arsenic–technetium neutral-atom pair in isolation, lowest-energy state found, separate α and β spatial orbitals
functional: scalar-relativistic r²SCAN
remark: spin-contaminated, so the true ground state's may differ
net number of unpaired electrons at 0.3 Å: 0.00
net number of unpaired electrons at 1.2 Å: 0.00
net number of unpaired electrons at 2.2 Å: 4

chromium–barium neutral-atom pair in isolation, lowest-energy state found, separate α and β spatial orbitals
functional: scalar-relativistic Hartree-Fock
remark: unlike r2SCAN's
net number of unpaired electrons at 1.3 Å: 2
net number of unpaired electrons at 1.4 Å: 4
net number of unpaired electrons at 1.5 Å: 4
net number of unpaired electrons at 1.6 Å: 4
net number of unpaired electrons at 1.8 Å: 4
net number of unpaired electrons at 2 Å: 6

boron–germanium neutral-atom pair in isolation, lowest-energy state found, separate α and β spatial orbitals
functional: scalar-relativistic r²SCAN
net number of unpaired electrons at 0.1 Å: 1
net number of unpaired electrons at 0.125 Å: 1
net number of unpaired electrons at 0.15 Å: 1
net number of unpaired electrons at 0.2 Å: 1
net number of unpaired electrons at 0.25 Å: 1
net number of unpaired electrons at 0.3 Å: 1

cobalt–ruthenium neutral-atom pair in isolation, lowest-energy state found, separate α and β spatial orbitals
functional: scalar-relativistic LDA
remark: unlike r2SCAN's
net number of unpaired electrons at 0.6 Å: 1
net number of unpaired electrons at 0.9 Å: 1
net number of unpaired electrons at 1.5 Å: 1

an isolated pair of neutral Ir and Pb atoms, lowest electronic state found, spin-unrestricted
functional: scalar-relativistic CCSD(T)
remark: unlike r2SCAN's
net number of unpaired electrons at 0.45 Å: 3

beryllium–cadmium neutral-atom pair in isolation, lowest-energy state found, separate α and β spatial orbitals
functional: scalar-relativistic r²SCAN
net number of unpaired electrons at 0.4 Å: 2
net number of unpaired electrons at 0.45 Å: 2
net number of unpaired electrons at 0.5 Å: 2
net number of unpaired electrons at 0.6 Å: 2
net number of unpaired electrons at 0.7 Å: 2
net number of unpaired electrons at 0.8 Å: 2

an isolated pair of neutral He and Cd atoms, lowest electronic state found, spin-unrestricted
functional: scalar-relativistic ωB97M-V
remark: unlike r2SCAN's
net number of unpaired electrons at 0.3 Å: 0.00

rhodium–xenon neutral-atom pair in isolation, lowest-energy state found, separate α and β spatial orbitals
functional: scalar-relativistic r²SCAN
net number of unpaired electrons at 0.8 Å: 1
net number of unpaired electrons at 0.9 Å: 1
net number of unpaired electrons at 1 Å: 1
net number of unpaired electrons at 1.1 Å: 1
net number of unpaired electrons at 1.2 Å: 1
net number of unpaired electrons at 1.3 Å: 1

an isolated pair of neutral Sc and As atoms, lowest electronic state found, spin-unrestricted
functional: scalar-relativistic CCSD(T)
remark: less sure, as one determinant describes the pair poorly; unlike r2SCAN's
net number of unpaired electrons at 1.3 Å: 0.00

an isolated pair of neutral Os atoms, lowest electronic state found, spin-unrestricted
functional: scalar-relativistic MP2
remark: unlike r2SCAN's
net number of unpaired electrons at 1.3 Å: 4
net number of unpaired electrons at 2 Å: 2

selenium–tellurium neutral-atom pair in isolation, lowest-energy state found, separate α and β spatial orbitals
functional: scalar-relativistic MP2
remark: unlike r2SCAN's
net number of unpaired electrons at 0.35 Å: 2

cobalt–mercury neutral-atom pair in isolation, lowest-energy state found, separate α and β spatial orbitals
functional: scalar-relativistic r²SCAN
net number of unpaired electrons at 0.8 Å: 1
net number of unpaired electrons at 0.9 Å: 1
net number of unpaired electrons at 1.2 Å: 3
net number of unpaired electrons at 1.3 Å: 1
net number of unpaired electrons at 1.4 Å: 1
net number of unpaired electrons at 1.8 Å: 3

aluminum–technetium neutral-atom pair in isolation, lowest-energy state found, separate α and β spatial orbitals
functional: scalar-relativistic ωB97M-V
remark: unlike r2SCAN's
net number of unpaired electrons at 1.6 Å: 2
net number of unpaired electrons at 1.8 Å: 2

single uncharged mercury atom in free space, lowest unrestricted SCF solution found
functional: scalar-relativistic r²SCAN
net number of unpaired spins: 0.00
highest occupied orbital energy: -7.01 eV

zirconium–gold neutral-atom pair in isolation, lowest-energy state found, separate α and β spatial orbitals
functional: scalar-relativistic MP2
remark: unlike r2SCAN's
net number of unpaired electrons at 1 Å: 1

an isolated pair of neutral In and Sb atoms, lowest electronic state found, spin-unrestricted
functional: scalar-relativistic r²SCAN
net number of unpaired electrons at 1.5 Å: 0.00
net number of unpaired electrons at 1.6 Å: 0.00
net number of unpaired electrons at 1.8 Å: 0.00
net number of unpaired electrons at 2 Å: 0.00
net number of unpaired electrons at 2.2 Å: 2
net number of unpaired electrons at 2.4 Å: 2

neon–tellurium neutral-atom pair in isolation, lowest-energy state found, separate α and β spatial orbitals
functional: scalar-relativistic CCSD(T)
remark: unlike r2SCAN's
net number of unpaired electrons at 0.3 Å: 0.00

an isolated pair of neutral Na and As atoms, lowest electronic state found, spin-unrestricted
functional: scalar-relativistic CCSD(T)
remark: unlike r2SCAN's
net number of unpaired electrons at 1.6 Å: 0.00

rhenium–lead neutral-atom pair in isolation, lowest-energy state found, separate α and β spatial orbitals
functional: scalar-relativistic r²SCAN
remark: spin-contaminated, so the true ground state's may differ
net number of unpaired electrons at 0.45 Å: 1
net number of unpaired electrons at 1.6 Å: 1
net number of unpaired electrons at 2.2 Å: 3
net number of unpaired electrons at 2.4 Å: 3

technetium–lanthanum neutral-atom pair in isolation, lowest-energy state found, separate α and β spatial orbitals
functional: scalar-relativistic PBE0
remark: unlike r2SCAN's
net number of unpaired electrons at 0.7 Å: 2

an isolated pair of neutral Si and Ag atoms, lowest electronic state found, spin-unrestricted
functional: scalar-relativistic r²SCAN
net number of unpaired electrons at 0.2 Å: 1
net number of unpaired electrons at 0.25 Å: 1
net number of unpaired electrons at 0.3 Å: 1
net number of unpaired electrons at 0.35 Å: 1
net number of unpaired electrons at 0.4 Å: 1
net number of unpaired electrons at 0.45 Å: 1

krypton–cadmium neutral-atom pair in isolation, lowest-energy state found, separate α and β spatial orbitals
functional: scalar-relativistic r²SCAN
net number of unpaired electrons at 0.7 Å: 2
net number of unpaired electrons at 0.8 Å: 0.00
net number of unpaired electrons at 0.9 Å: 0.00
net number of unpaired electrons at 1 Å: 0.00
net number of unpaired electrons at 1.1 Å: 0.00
net number of unpaired electrons at 1.2 Å: 0.00

aluminum–indium neutral-atom pair in isolation, lowest-energy state found, separate α and β spatial orbitals
functional: scalar-relativistic r²SCAN
net number of unpaired electrons at 1.8 Å: 2
net number of unpaired electrons at 2 Å: 2
net number of unpaired electrons at 2.2 Å: 2
net number of unpaired electrons at 2.4 Å: 2

potassium–chromium neutral-atom pair in isolation, lowest-energy state found, separate α and β spatial orbitals
functional: scalar-relativistic r²SCAN
net number of unpaired electrons at 0.2 Å: 1
net number of unpaired electrons at 0.25 Å: 1
net number of unpaired electrons at 0.3 Å: 1
net number of unpaired electrons at 0.35 Å: 1
net number of unpaired electrons at 0.4 Å: 1
net number of unpaired electrons at 0.45 Å: 1

homonuclear pair of neutral manganese atoms in isolation, lowest-energy state found, separate α and β spatial orbitals
functional: scalar-relativistic r²SCAN
net number of unpaired electrons at 1.4 Å: 2
net number of unpaired electrons at 1.5 Å: 2
net number of unpaired electrons at 2.2 Å: 10

indium–xenon neutral-atom pair in isolation, lowest-energy state found, separate α and β spatial orbitals
functional: scalar-relativistic r²SCAN
net number of unpaired electrons at 0.9 Å: 1
net number of unpaired electrons at 1 Å: 1
net number of unpaired electrons at 1.1 Å: 1
net number of unpaired electrons at 1.2 Å: 1
net number of unpaired electrons at 1.3 Å: 1
net number of unpaired electrons at 1.4 Å: 1

tellurium–tungsten neutral-atom pair in isolation, lowest-energy state found, separate α and β spatial orbitals
functional: scalar-relativistic Hartree-Fock
remark: unlike r2SCAN's
net number of unpaired electrons at 0.45 Å: 2
net number of unpaired electrons at 1.4 Å: 6
net number of unpaired electrons at 1.5 Å: 6
net number of unpaired electrons at 1.6 Å: 4
net number of unpaired electrons at 1.8 Å: 4
net number of unpaired electrons at 2 Å: 4

an isolated pair of neutral Cu and Hf atoms, lowest electronic state found, spin-unrestricted
functional: scalar-relativistic LDA
remark: unlike r2SCAN's
net number of unpaired electrons at 0.4 Å: 1
net number of unpaired electrons at 0.45 Å: 1

an isolated pair of neutral Ru and Tl atoms, lowest electronic state found, spin-unrestricted
functional: scalar-relativistic r²SCAN
net number of unpaired electrons at 0.9 Å: 1
net number of unpaired electrons at 1 Å: 1
net number of unpaired electrons at 1.1 Å: 1
net number of unpaired electrons at 1.3 Å: 1
net number of unpaired electrons at 1.4 Å: 1
net number of unpaired electrons at 1.5 Å: 1

silicon–rhenium neutral-atom pair in isolation, lowest-energy state found, separate α and β spatial orbitals
functional: scalar-relativistic r²SCAN
net number of unpaired electrons at 0.6 Å: 1
net number of unpaired electrons at 0.7 Å: 1
net number of unpaired electrons at 0.8 Å: 1
net number of unpaired electrons at 0.9 Å: 1
net number of unpaired electrons at 1 Å: 1
net number of unpaired electrons at 1.1 Å: 1

bromine–tantalum neutral-atom pair in isolation, lowest-energy state found, separate α and β spatial orbitals
functional: scalar-relativistic PBE0
remark: unlike r2SCAN's
net number of unpaired electrons at 2 Å: 2

technetium–tantalum neutral-atom pair in isolation, lowest-energy state found, separate α and β spatial orbitals
functional: scalar-relativistic r²SCAN
remark: spin-contaminated, so the true ground state's may differ
net number of unpaired electrons at 1.4 Å: 0.00
net number of unpaired electrons at 2 Å: 0.00